With rev-vdW-DF2, we obtain for a 5-layer stack of MoS2 in AbA BcB CbC BcB CaC stacking (bottom-up stacking notation, uppercase anions) (remark: not checked against measurements) an a (constrained to the monolayer lattice constant a_ML) of 3.163 Å, a binding energy per interface between layers of 22.71 meV/Å^2, a ΔV (top vacuum − bottom vacuum) of -126.0 mV and a P_2D (out of plane, positive upward) of -1.116 pC/m.